Calculated properties

[LAK] Ca2TiPtO6 [I4/m] (remark: doubtful: it includes the strain energy of another functional's geometry): energy of formation = -2.6 eV/atom
[PBEsol+D3(BJ)] AlAsSnSe [P3m1] (remark: doubtful: it relaxed to a cell whose proportions differ from the given one's by over 8%): energy of formation = -0.3 eV/atom
[HSE06] HfTaNb2N4 [P4mm] (remark: doubtful: it includes the strain energy of another functional's geometry): energy of formation = -1.2 eV/atom
[MACE-MPA-0 (machine-learned potential)] BaMgAu2Ga2 [P-3m1]: energy of formation = -0.6 eV/atom